With optB86b-vdW on r2SCAN geometries, we obtain for vacancy-mediated migration of vanadium in niobium nitride (Nb2N) in P-31m, no. 162 (on Nb's site, paired with a vacancy of Nb) (remark: not checked against measurements; activation energies built on it missed their lab check) a barrier to migration parallel to the (001) plane of 2.94 eV, an upper bound on the 3D migration barrier of 3.54 eV and an energy of the highest solute–vacancy exchange transition state above the lowest-energy solute–vacancy pair of 2.83 eV. Calculations on the Ti_Hf–In_Hf center in monoclinic HfO2 in P2_1/c, no. 14 (charge 0, spin 1/2, about C1 symmetry, nucleus: Hf with 7 O at 2.04 to 2.21 Å, 2.21 Å from the atom with the most spin) with hybrid DFT (HSE06) (remark: hardly checked against measurements for such a metal; a lower, rearranged state exists; the isotropic part lacks core polarization) yield an A_iso(¹⁷⁷Hf) of -15.1 MHz and an axial part (A∥ − A_iso)/2 of the ¹⁷⁷Hf hyperfine tensor of -0.67 MHz. Calculations on an In atom (bonded to 5 O; 2.68 Å from the defect) at interstitial H (charge -1; as a hydroxyl; nearest metals In at 2.7 Å, In at 2.7 Å, In at 2.7 Å, In at 2.8 Å and Ga at 3.1 Å) in amorphous InGaZnO_x (In/Ga/Zn molar ratio 3/1/1) with DFT (r2SCAN) (remark: not checked against measurements; a learned potential made the glass; metals trap two of the electrons, and in HSE06 such forms are almost never as stable as charge +1; includes a lasting rearrangement of the glass; without the cell's charged background, about 0.2 eV higher per unit of positive charge; with the core hole its sign may differ) yield an initial-state chemical shift of the In 1s binding energy from its mean in the defect-free film of -0.28 eV and an In 1s binding energy shift in the initial-state approximation, relative to the same atom without the defect of -0.59 eV. Calculations on single-layer α-In2Se3-structured In2SeTe2 with atomic planes Se/In/Te/In/Te from the bottom up (the polar form is the one with its fourfold metal below, in a form with sixfold metals and the middle anion centred (AbCaB), on its own relaxed lattice) with DFT (LDA) (remark: not checked against measurements; rough, as the gap is nearly or fully closed; the gap closes away from the polar form, so it's sensitive to the k-mesh) yield a relative energy with respect to the polar structure of -59.92 meV per 5-atom cell.